DFT results

r2SCAN+rVV10 gives Br2CY2 (P-3m1) a hole effective mass averaged in the layer plane of 1.42 m_0.

r2SCAN+rVV10 predicts that TlScS2 (P63/mmc) has a lowest zone-centre optical mode frequency of 35 1/cm and a highest zone-centre phonon wavenumber with the longitudinal-optical (LO) correction of 373 1/cm.

rev-vdW-DF2 predicts that As2Cu2K (I4/mmm) has a magnetization M of 0.0 μB per atom.

r2SCAN+rVV10 predicts that SeSiTe (I212121) has a volumetric mass density of 4.41 g/cm^3, an energy relative to competing phases of 18 meV atom⁻¹ and a cohesion energy of 3.62 eV atom⁻¹.